DFT results

We ran r²SCAN on hexagonal CaAgBi (space group P63mc) and found that its formation energy is -0.65 eV/atom.

We ran PBE on tetragonal Ti4CoBi2 (space group I4/mcm) and found that its formation energy is -0.33 eV/atom.

We ran r²SCAN on tetragonal Mn9Be5Si13 (space group I4mm) and found that its formation energy is -0.26 eV/atom.

When tetragonal KCuO (space group I4/mmm) is calculated with r²SCAN+rVV10, the formation energy is -1.10 eV/atom.

We ran r²SCAN on tetragonal TaNb3O5 (space group I-4m2) and found that its formation energy is -2.38 eV/atom.

We ran r²SCAN+rVV10 on La2Pt3Pb2Bi2 (space group P3m1) and found that its formation energy is -0.76 eV/atom.

We ran r²SCAN+rVV10 on cubic LiCu3ZrSe4 (space group P-43m) and found that its formation energy is -0.81 eV/atom.

When Mn4N (Pm-3m) is measured, the formation enthalpy is -30.3 kcal/mol (298 K). We ran PBE on antiperovskite Mn4N and found that its formation energy is -0.15 eV/atom.

We ran r²SCAN on trigonal Ir2Be3 (space group P-3m1) and found that its formation energy is -0.15 eV/atom.

When monoclinic Y2Al3Si2 (space group C2/m) is calculated with r²SCAN, the formation energy is -0.57 eV/atom.

We ran PBE on Li2YCuAs2 (space group P3m1) and found that its formation energy is -0.88 eV/atom.

When Be2NbSi2N5 (space group P3m1) is calculated with r²SCAN, the formation energy is -1.18 eV/atom.